DFT results

MnHgS₂ [P3m1] / SevenNet-0 (machine-learned potential) / bulk modulus: 50 GPa
InGaP2O8 [C2] / r²SCAN / hole effective mass (harmonic mean over directions): 3.519 m₀
MgNi₂In [P4/mmm] / HSE06 / lowest q = 0 optical phonon frequency ν_opt (minus sign if imaginary): 87.82 cm^-1
InGa₃P₃Bi [R3m] / MACE-MPA-0 (machine-learned potential) (remark: doubtful: the cell is unstable against strain in DFT) / Voigt–Reuss–Hill shear modulus: 14.16 GPa / Young's modulus (Voigt–Reuss–Hill average): 39.05 GPa / elastic modulus C11: 90.15 GPa / elastic modulus C12: 40.22 GPa / elastic modulus C13: 40.41 GPa / elastic modulus C33: 67.20 GPa
Pb3Zr2TiO9 [P3m1] / PBEsol / E_f: -2.47 eV per atom
NiSiO3 [R3c] / PBEsol+SOC / magnetic moment: 0.40 μB per atom
CaSnTe₂ [P4/mmm] / PBEsol / lowest q = 0 optical phonon frequency ν_opt (minus sign if imaginary): 25.35 cm^-1
Si₃C [C2/m], -0.75% (001) biaxial strain / LDA / atomic volume: 14.4 A^3/atom